When Cr4Mo2V3 (10-10) (P-3m1, trigonal) (7.2 Å film) is calculated with DFT (r2SCAN), the density of states N(E) averaged over approximately EF ± 0.2 eV is 0.891 states/eV per atom.
We ran DFT (r2SCAN) on C on the N site (next to 3 Cr and 3 Nb) in Cr2MoN4Nb (P3m1, trigonal) (1 in 16) and found that its substitution energy is 1.17 eV.
When the (101) surface of Y5Ru4Ga (P4/mmm) (13.3 Å film) is calculated with DFT (r2SCAN), the mean nearest-neighbour (NN) spacing is 2.806 Å, the slab thickness d between the centres of the outermost atoms is 12.33 Å and the minimum atomic pair distance r_min is 2.455 Å.
When Ag3CuHg2Se4Si2Te4 (C2, monoclinic) is calculated with DFT (r2SCAN), the mean Cu–neighbor distance (4 nearest neighbors) is 2.497 Å and the mean Ag–neighbor distance (4 nearest neighbors) is 2.758 Å.
When Al2BaTe4 (100) (P4/nbm, tetragonal) (16.9 Å film) is calculated with r²SCAN+D3(BJ), the computed minimum vertical band gap is 2.205 eV.
When Ga on the In site in Hf6In2Ru (P-62m, hexagonal) (1 in 6) is calculated with DFT (r2SCAN), the a is 8.051 Å, the unit cell dimension c is 3.355 Å, the average distance from the dopant site to its 11 nearest neighbors is 3.032 Å and the atomic volume change ΔΩ/Ω0 is -1.329 %.
We ran PBEsol+D3(BJ) on ordered In0.5Ga0.5P (010) (Cm, monoclinic) (6.0 Å film) and found that its electron affinity χ is 4.73 eV.
When As substituting for Ti in rock-salt TiC (Fm-3m) (1 in 16) is calculated with r²SCAN+SOC, the density of states N(E) averaged over approximately EF ± 0.4 eV is 0.196 states/eV per atom.
When the (100) surface of VW (Cmmm) (4.6 Å film) is calculated with hybrid DFT (HSE06), the computed bandgap is 0.00 eV.
We ran rVV10 on an atomically thin sheet of Cr2O11Ta2 (R-3m, rhombohedral) (2 layers) and found that its valence band maximum below the vacuum level is 8.46 eV.
We ran DFT (PBEsol) on Fe2Ir3 (0001) (R-3m, rhombohedral) (10.6 Å film) and found that its density of states N(E) averaged over approximately EF ± 0.2 eV is 1.237 states/eV per atom, its spin polarization near the Fermi level is 22.15 % and its largest atomic spin magnetic moment is 2.242 μB.
We ran hybrid DFT (HSE06) on Bi4SY5 (I4/m, tetragonal) and found that its density of states N(E) averaged over approximately EF ± 0.2 eV is 0.209 states/eV per atom.
We ran r²SCAN+SOC on Pb substituting for Al in Ta2NiAl3 (R-3m) (1 in 12) and found that its density of states N(E) averaged over approximately EF ± 0.4 eV is 0.462 states/eV per atom.
When a neutral vacancy on the C sublattice (site 1 of 4) in C4MoSi3 (P1, triclinic) (32-atom cell) is calculated with DFT (r2SCAN), the mean radial shift ⟨Δr⟩ of the defect's first neighbours (negative if inward) is 0.093 Å.
We ran DFT (PBEsol) on Sn on the Al site in AlMgRu4Sc2 (P4/mmm, tetragonal) (1 in 4) and found that its substitution energy is 0.33 eV.
We ran HSE06+D3 on an atomically thin sheet of AgBSe2 (P-1, triclinic) (1 layer) and found that its electron affinity χ is 3.66 eV.
We ran rVV10 on an atomically thin sheet of ordered In0.625Ga0.375Te0.5Se0.5 (Cm, monoclinic) (1 layer) and found that its hole effective mass (harmonic mean over directions) is 0.852 mₑ.
We ran DFT (PBEsol) on Zn on the Al site in AlNi5 (Cmmm, orthorhombic) (1 in 6) and found that its a is 3.519 Å, its lattice parameter b is 10.46 Å, its unit cell dimension c is 3.488 Å, its average distance from the dopant site to its 12 nearest neighbors is 2.488 Å and its atomic volume change ΔΩ/Ω0 is 0.003 %.
When a neutral Hg-on-Zn antisite defect (site 4 of 5) in HgS6Zn5 (P3m1, trigonal) (48-atom cell, from the pure elements) is calculated with vdW-DF-C09 (remark: doubtful: it includes the strain energy of another functional's geometry), the formation enthalpy is 1.32 eV.
We ran hybrid DFT (HSE06) on I on the S site (site 2 of 3) in ordered PbS0.875Se0.125 (Cmmm, orthorhombic) (1 in 14) (remark: doubtful) and found that its substitution energy is 0.99 eV.
When Cr2N5Zr3 (C2/m, monoclinic) is calculated with PET-OMat-S (machine-learned potential), the average volume per atom is 10.8 Å3/atom.
When the (100) surface of scheelite-type CsTcO4 (I41/a) (9.0 Å film) is calculated with HSE12s, the computed bandgap is 4.75 eV.
When the (110) surface of Lu2Zr2O7 (C2/m) (5.4 Å film) is calculated with HISS, the valence band maximum below the vacuum level is 8.14 eV.
When ordered AgAlS0.5Se1.5 (C2, monoclinic) is calculated with hybrid DFT (HSE06), the average volume per atom is 23.8 Å3/atom.